Simulation summary

CsPdBr3 [P63/mmc, hexagonal] (on the lattice of CsNiBr3) was studied in PBEsol, where its calculated band-gap energy equals 0.00 eV.

CaTiP2O8 [C2/m] (+3.6% biaxial strain in the (100) plane) was studied in CAM-B3LYP, where its calculated band-gap energy equals 7.17 eV.

C4H8N2S3 [P21, monoclinic] (at 3 GPa) was studied in HSE06+D3, where its calculated band-gap energy equals 2.24 eV.

Within rev-vdW-DF2, Sn3Pb3Se2Te4 [Cm, monoclinic] is found to have a calculated band-gap energy of 0.24 eV.